single gas-phase pair of neutral V and Rh atoms, lowest electronic state found, relative to the separated-atom limit
functional: scalar-relativistic LDA
remark: not checked against measurements
V(r = 0.25 Å): 10556.2 eV
V(r = 0.3 Å): 6918.8 eV
V(r = 0.35 Å): 4627.5 eV
V(r = 0.4 Å): 3227.7 eV
V(r = 0.45 Å): 2317.0 eV
V(r = 0.5 Å): 1702.6 eV